We ran r2SCAN+SOC on AgAuPd6 [P4/mmm, no. 123] (constrained to the Pd6AuCu lattice) (remark: doubtful) and found that its near-Fermi-level density of states (DOS, window half-width ≈ 0.2 eV) is 0.975 states/eV per atom.

We ran vdW-DF-cx on PbCuO2 [Cmmm] and found that its near-Fermi-level density of states (DOS, window half-width ≈ 0.2 eV) is 0.411 states/eV per atom.

When BiLa2As [P4/mmm, no. 123] (under 2 GPa) is calculated with DFT-PBEsol, the near-Fermi-level density of states (DOS, window half-width ≈ 0.2 eV) is 0.122 states/eV per atom.

We ran DFT-r2SCAN on In3Ag2Co2Sb3 [P3m1] (-3.6% uniaxial strain along [1-100], other dimensions held) and found that its near-Fermi-level density of states (DOS, window half-width ≈ 0.2 eV) is 0.477 states/eV per atom, its E_strained − E_unstrained is 10.10 meV per atom and its stress along the uniaxial loading direction (positive for tension) is -4.461 GPa.